Simulation summary

Formula  Space group  Functional  Volume [Å³/atom]
calcium iron carbide (CaFe$_{2}$C$_{2}$)  Fddd  GGA-PBEsol  10.9